Simulation summary

The neutral point defect N_i in Rh2CuGe [Fm-3m, no. 225] (pure-element reservoirs, 32-atom supercell) was studied in GGA-PBEsol, where its formation energy equals 2.94 eV.
Within HSE, a neutral Hf-on-Ti antisite in Hf2TiC3 [P-3m1] (48-atom cell, from the pure elements) (remark: doubtful: it includes the strain energy of another functional's geometry) is found to have a formation energy of -0.17 eV.
Within vdW-DF2, the neutral point defect V_As (site 3 of 4) in Te3As4 [C2/m, no. 12] (42-atom simulation cell, As-rich chemical potentials) (remark: doubtful: it includes the strain energy of another functional's geometry) is found to have a formation energy of 0.81 eV.
Within r²SCAN+D3(BJ)-ATM, the neutral point defect V_As (site 2 of 4) in In5Ga2P3As4 [Cm, no. 8] (pure-element reservoirs, 42-atom supercell) (remark: doubtful: it includes the strain energy of another functional's geometry) is found to have a formation energy of 2.66 eV.
Within r²SCAN, the neutral point defect H_i in La2CuZn4Ga3 [P-4m2, no. 115] (pure-element reservoirs, 30-atom supercell) is found to have a formation energy of -0.47 eV.
The neutral point defect Si_Ge (site 3 of 3) in ordered Ge0.75Si0.25 [Pmc2_1, no. 26] (32-atom simulation cell, Ge-rich chemical potentials) was studied in r²SCAN, where its formation energy equals -0.10 eV.
Within r²SCAN, the neutral point defect V_Fe (site 4 of 4) in Fe15Si [Pm-3m, no. 221] (32-atom simulation cell, Fe-rich chemical potentials) is found to have a formation energy of 2.01 eV.
Within SevenNet-l3i5 (machine-learned potential), a neutral Ga vacancy (site 1 of 5) in Ga5Al3P5As3 [P1] (32-atom cell, from the pure elements) is found to have a formation energy of 1.99 eV.
The neutral point defect V_Sb (next to 1 Al and 3 In) in InAl2AsSb2 [P1, no. 1] (pure-element reservoirs, 48-atom supercell) was studied in HSE (remark: doubtful: it includes the strain energy of another functional's geometry), where its formation energy equals 2.25 eV.
The neutral point defect V_Pd in PdCuIn4 [I422, no. 97] (pure-element reservoirs, 24-atom supercell) was studied in HSE (remark: doubtful: it includes the strain energy of another functional's geometry), where its formation energy equals 1.89 eV.
A neutral Ti vacancy (6-fold site) in HfTi2VO8 [Cm] (36-atom cell, from the pure elements) was studied in GGA-PBEsol, where its formation energy equals 9.13 eV.
Within rVV10, the neutral point defect Te_V (next to 3 Se and 3 Te) in Hf3V2Se9Te [P3m1, no. 156] (pure-element reservoirs, 45-atom supercell) is found to have a formation energy of 2.24 eV.